Simulation summary

MoSi2-type Zr2Pd in I4/mmm, (110) surface by r2SCAN meta-GGA -> specific surface energy 1.84 J m⁻²
NdGeC6 in P6/mmm by r2SCAN+D4 (remark: 4f moments left out) -> net spin moment 0.00 Bohr magnetons per atom
(011)-oriented K4Se4Sn surface in Pnma by r2SCAN meta-GGA -> E_vac − E_VBM 4.28 eV
Ni2SiZn in Fm-3m by r2SCAN meta-GGA -> net spin moment 0.00 Bohr magnetons per atom
IrIn15Sb16 in I-4m2 by HSE06 hybrid DFT -> calculated energy gap 0.00 eV
Zr3Sn2N2 in R-3m by r2SCAN meta-GGA -> atomic volume 16.8 Å³ per atom
Be4Li7Mo9N36Si14 in Cm by r2SCAN+rVV10 -> K0 163 GPa
BiAlO3 in R-3 by HSE06 hybrid DFT -> net spin moment 0.00 Bohr magnetons per atom
B9Mg2N9Na4Se16Sn6 in P-6m2 by r2SCAN+rVV10 -> enthalpy of formation -1.01 eV/atom
Al3FeMnSi in Amm2, interstitial hydrogen by r2SCAN meta-GGA (remark: may include the filling of a band) -> binding energy for single-H insertion -0.87 eV
MgAl2O4 in Imma by HSE06 hybrid DFT -> calculated energy gap 6.71 eV
KIn3Te5 in P213 by r2SCAN+rVV10 -> atomic volume 35.9 Å³ per atom
C5NZr6 in C2/m by r2SCAN meta-GGA -> enthalpy of formation -1.20 eV/atom
SiTe2 in P21/c by HSE06 hybrid DFT -> calculated minimum vertical gap between the valence and conduction bands 1.75 eV
KO24Si8V6 in C2/m, neutral oxygen vacancy by r2SCAN meta-GGA -> vacancy-induced change in total magnetic moment 1.32 μB
GSAG (Al3Gd3O12Sc2) by HSE06 hybrid DFT -> calculated minimum vertical gap between the valence and conduction bands 5.92 eV
CaO3S in P63 by r2SCAN meta-GGA -> net spin moment 0.00 Bohr magnetons per atom
Li6O24SbV5Zn6 in P1 by DFT (PBEsol) -> atomic volume 13.2 Å³ per atom
BrSSc in Pmmn by a fit to the RPA's screening (on r2SCAN's bands) -> inverse screening length 1.23 Å⁻¹
MgTi3N4 in Pm-3m by OFR2 -> mass density 4.95 g/cm^3, density of states at the Fermi level 0.25 per eV per atom
As3NaO12Si2 in R-3 by r2SCAN+rVV10 -> shear modulus of elasticity 67 GPa, Young's modulus (Y) 161 GPa
Al7Pd16Zr6 in Fm-3m by r2SCAN meta-GGA -> shear modulus of elasticity 65 GPa, Young's modulus (Y) 172 GPa
Bi2HfO4S in P4/mmm by HSE06 hybrid DFT -> calculated energy gap 1.64 eV
(110)-oriented La12O28ReTa3 surface in Pm by r2SCAN meta-GGA (remark: may be polar) -> specific surface energy 1.00 J m⁻²
O7Sr2Ta2 in Pnnm by r2SCAN meta-GGA -> net spin moment 0.00 Bohr magnetons per atom
Ca2O16RbTh2Ti4V in C2/c by r2SCAN meta-GGA -> elongation of the crystal's equilibrium form 1.03, Wulff shape flatness 3.6, surface area fraction of the dominant form on the equilibrium crystal shape 65 %, weighted surface energy of the Wulff shape 0.62 J m⁻², formation energy ΔEf for a 5 nm crystallite -3.315 eV/atom, ECS sphericity 0.69
CsTa14W2Si16N40 in Amm2 by r2SCAN, from the elastic constants -> longitudinal elastic wave velocity of the polycrystalline aggregate 4.53 km s⁻¹, polycrystalline transverse sound velocity 2.58 km s⁻¹, elastic Debye temperature 154 K
Hf2N2Se in P-3m1 by HSE06 hybrid DFT -> calculated minimum vertical gap between the valence and conduction bands 2.83 eV, calculated Eg (with SOC) 1.25 eV, mass density 10.30 g/cm^3, E_compound − E_competing phases 16 meV/atom
Ba15CdCu8O48W8 in P-4m2 by r2SCAN+U -> enthalpy of formation -2.43 eV/atom
CaGaInO4 in P4122 by HSE06 hybrid DFT -> calculated energy gap 3.70 eV
SrMg2Rh2 in I4/mmm by r2SCAN meta-GGA -> mass density 5.41 g/cm^3, E_compound − E_competing phases 80 meV/atom, cohesion energy 3.53 eV/atom, density of states at the Fermi level 0.36 per eV per atom
(21-31)-oriented MoNa2O4 surface in R-3 by r2SCAN meta-GGA -> specific surface energy 0.28 J m⁻²